Calculated properties

We ran r2SCAN+rVV10 on AgZnBeAlTe4 [Pc, monoclinic] and found that its shear modulus μ is 24 GPa and its Young's modulus of elasticity is 62 GPa.
We ran r2SCAN+rVV10 on ordered In0.8Ga0.2As [I-4m2, tetragonal] and found that its magnetic moment is 0.00 μB per atom.
When the (2 2 1) pyrite-type PtO2 surface is calculated with r²SCAN, the E_surf is 1.90 J m⁻².
We ran r2SCAN+rVV10 on the (1 1 2) Nb2MoAu2 surface [I4/mmm, tetragonal] and found that its work function is 4.31 eV.
When the (0 1 0) ScHf2IrGeSi surface [Cmcm, orthorhombic] (slab: large) is calculated with learned potential, on a structure that it relaxed and DFT didn't, the CO adsorption energy from a machine learning potential (structure relaxed with that potential, not DFT) is -0.63 eV.
We ran r2SCAN+rVV10 on the (0 0 1) MgScInS4 surface [P2/c, monoclinic] (remark: may be polar) and found that its E_surf is 0.89 J m⁻².
When LiCuAl2O4 [P-3m1, trigonal] is calculated with HSE, the calculated bandgap is 4.07 eV.
We ran r2SCAN+rVV10 on Rb2Sr2Ca5 [P-3m1] and found that its magnetic moment is 0.00 μB per atom.
When NaTi2TaN4 [P63/mmc, hexagonal] is calculated with r²SCAN, the magnetic moment is 0.00 μB per atom.
We ran r²SCAN on NaSr2Ir6Be2B4 [Fddd] and found that its volume is 15.5 A^3/atom.
We ran r²SCAN on ordered Al2PI1.625Br1.375 [P1, triclinic] and found that its ρ_calc is 3.62 g/cm^3, its E_compound − E_competing phases is 50 meV atom⁻¹ and its energy of cohesion is 3.27 eV atom⁻¹.
When BeSc2CO2 [P63mc, hexagonal] is calculated with r²SCAN, the magnetic moment is 0.00 μB per atom.
We ran r2SCAN+rVV10 on Rb2CeS3 [C2/m, monoclinic] and found that its bulk modulus K is 36 GPa.
When the (10-12) Zr5Si3C surface [P63/mcm, hexagonal] is calculated with r²SCAN, the E_surf is 2.01 J m⁻².
We ran HSE on hollandite TiO2 [I4/m, tetragonal] and found that its calculated bandgap is 4.24 eV. In the lab, TiO2 (phase not stated) shows a band gap of 3.0 eV (bulk).
We ran r2SCAN+rVV10 on the (0 0 1) CuCrP2S6 surface [P21/c, monoclinic] and found that its valence band maximum below the vacuum level is 6.21 eV.